Hf3ZrSi4S4 in I4mm, +1.6% biaxial strain in the (100) plane | PBE | mean in-plane stress (negative in compression) 3.866 GPa
Sc3Al2InN6 in #12, (001)-plane biaxial strain: +3%, cell clamped out of plane | PBEsol | mean in-plane stress (negative in compression) 13.32 GPa
cubic cesium lead bromide, (111)-plane biaxial strain: +2%, cell clamped out of plane | SCAN | mean in-plane stress (negative in compression) 0.815 GPa
cubic perovskite SrNbO3, -2.4% biaxial strain parallel to (001) | PBE | mean in-plane stress (negative in compression) -9.948 GPa
ordered Ge0.4Si0.6 in #8, (010)-plane biaxial strain: -3%, cell clamped out of plane | PBEsol | mean in-plane stress (negative in compression) -7.162 GPa
BeZnO2 in Pmn21, -3% biaxial strain in the (001) plane, other dimensions held | PBE | mean in-plane stress (negative in compression) -13.80 GPa
CdZn5O6 in #8, -4.5% biaxial strain parallel to (010) | PBE | mean in-plane stress (negative in compression) -6.301 GPa
ordered Al0.5In1.5O3 in #146, (10-10)-plane biaxial strain: -3%, cell clamped out of plane | PBE | mean in-plane stress (negative in compression) -12.35 GPa
ordered MgGe0.5Si0.5O3 in #9, (010)-plane biaxial strain: +2.4%, cell clamped out of plane | rigid-ion Morse (force field) | mean in-plane stress (negative in compression) 4.937 GPa
La2YLuO6 in #14, +3% biaxial strain parallel to (001) | PBE | mean in-plane stress (negative in compression) 6.535 GPa
HfGeW2O10 in #25, (001)-plane biaxial strain: -3%, cell clamped out of plane | PBEsol | mean in-plane stress (negative in compression) -14.33 GPa
LuScTa2O8 in #3, +1.6% biaxial strain parallel to (001) | PBE | mean in-plane stress (negative in compression) 4.180 GPa
zinc metasilicate in #72, +3% biaxial strain parallel to (001) | MACE-MPA-0+D3(BJ) (machine-learned potential) (remark: doubtful: it relaxed to a cell whose proportions differ from the given one's by over 8%) | mean in-plane stress (negative in compression) 2.158 GPa
Ge7SeTe6 in #146, (0001)-plane biaxial strain: -3.6%, cell clamped out of plane | r2SCAN | mean in-plane stress (negative in compression) -4.737 GPa
Ti3Ta3Ru4Cu2 in #164, +2.4% biaxial strain parallel to (0001) | r2SCAN | mean in-plane stress (negative in compression) 7.933 GPa
Tl3NbS2Se2 in #42, (001)-plane biaxial strain: -3.6%, cell clamped out of plane | PBEsol | mean in-plane stress (negative in compression) -2.802 GPa
HfTiO4 in Pmmm, +1% biaxial strain in the (001) plane | r2SCAN | mean in-plane stress (negative in compression) 5.827 GPa
Ag3Zn3CdSn in #25, (100)-plane biaxial strain: +1.6%, cell clamped out of plane | PBEsol | mean in-plane stress (negative in compression) 2.880 GPa
ordered K0.5Na0.5MgAs in #99, +1.5% biaxial strain parallel to (100) | PBEsol | mean in-plane stress (negative in compression) 1.007 GPa
R8 germanium, -2.25% biaxial strain parallel to (11-20) | Tersoff (force field) (remark: doubtful) | mean in-plane stress (negative in compression) -0.960 GPa
ordered InSb0.6As0.4 in #119, -0.75% biaxial strain parallel to (001) | PBE | mean in-plane stress (negative in compression) -0.452 GPa
ZrCu in #221, (001)-plane biaxial strain: +1.5%, cell clamped out of plane | PBE (remark: doubtful) | mean in-plane stress (negative in compression) 3.431 GPa
BaPbHf2O6 in #123, -3% biaxial strain parallel to (001) | PBEsol | mean in-plane stress (negative in compression) -14.10 GPa
Co2PtPd in #47, +1.5% biaxial strain parallel to (001) | EAM (force field) | mean in-plane stress (negative in compression) 4.622 GPa
Ge2STe in Pm, +1.6% biaxial strain in the (100) plane | PBE | mean in-plane stress (negative in compression) 0.728 GPa | hole effective mass mh* harmonically averaged over directions 0.836 m_e
In3Ga3N4Sb2 in Cm, -3% biaxial strain in the (100) plane | PBEsol | mean in-plane stress (negative in compression) -4.662 GPa
D019 yttrium trialuminide, -3.6% biaxial strain parallel to (0001) | LDA | mean in-plane stress (negative in compression) -4.256 GPa
CuNbO3 in R-3c, +1% biaxial strain in the (0001) plane | PBE (remark: doubtful) | mean in-plane stress (negative in compression) 2.939 GPa
Hf3NbN4 in #166, -2% biaxial strain parallel to (0001) | PBE | mean in-plane stress (negative in compression) -9.446 GPa
Ba2BiTaO6 in #148, +1.6% biaxial strain parallel to (0001) | PBEsol | mean in-plane stress (negative in compression) 3.676 GPa
Sr2ZrSnO6 in #87, (100)-plane biaxial strain: +1.5%, cell clamped out of plane | PBEsol | mean in-plane stress (negative in compression) 5.383 GPa
SbGaSe2Te in #12, +3% biaxial strain parallel to (100) | PBE+D3(BJ) | mean in-plane stress (negative in compression) 2.074 GPa